We ran HSE06 ΔSCF on r2SCAN+rVV10 geometries on a Hf atom (in C6H16HfN2; bonded to 2 N, and to 3 O of the surface) of the adsorbed product of the step O-H* + O-Hf(NEtMe)3* → (O)2Hf(NEtMe)2* + HNEtMe (earlier: Hf(NEtMe)4 binds at O-H and loses NEtMe as HNEtMe) on HfO₂(001) (monoclinic, hydroxylated, bridging OH at 7.6 nm⁻²) (adsorption density 0.95 nm⁻²) (remark: its lab check passed, but had no case like this; the product may have lower forms; less sure for a transition metal in a compound) and found that its Hf 4f7/2 BE shift from the substrate signal is -0.53 eV.